Calculated properties

amorphous InGaZnO4 with a surface OH density of 6.9 nm⁻², band of the bend of OH bonded to Ga and In (mixed with the bend of OH bonded to two Zn; the 4th highest in wavenumber of 4 such; 2 modes per cell) at the reacting site before the step O-SiH2(NEt2)* + H2O → O-SiH2(OH)* + HNEt2 (earlier: SiH2(NEt2)2 binds at O-H and loses NEt2 as HNEt2), 1.2 nm² supercell
functional: r2SCAN+rVV10
remark: one small patch, and a learned potential made the glass
fraction of the band's vibrational character from the assigned motion: 71 %